RPBE//rev-vdW-DF2 run on reaction Hf(NH2)CpCl3* + H* → Hf(NH2)CpCl2* + HCl* on Hf/N-terminated HfN(100) (remark: a reactant or product has no intact minimum) finished: E_a relative to separately adsorbed reactants = 3.80 eV
RPBE//rev-vdW-DF2 run on cyclo[C(CH₂CH)CHCHCHCH](ads) + O(ads) → cyclo[C(CH₂C)CHCHCHCH](ads) + OH(ads) on Ir(100) (remark: a lower minimum lies just before the saddle) finished: E_a relative to separately adsorbed reactants = 0.55 eV
RPBE//rev-vdW-DF2 run on reaction Rh(C2H4)2(Cp)* + O* → Rh(C2H4)2* + cyclo[CH(O)CHCHCHCH]* on Rh(100) (remark: an adsorbate's ring lies on the surface, and has nearly left its metal; the saddle is only one stage's, and another may be higher; DFT didn't follow the whole path) finished: E_a relative to separately adsorbed reactants = 1.51 eV
optB88-vdW//rev-vdW-DF2 run on formation of HfF₃* and HF* from HfF₄* and H* on the silicon-terminated HfSi(210) surface (indexed with b < c < a) (remark: the same calculation in rev-vdW-DF2 missed its lab check) finished: E_a relative to separately adsorbed reactants = 2.23 eV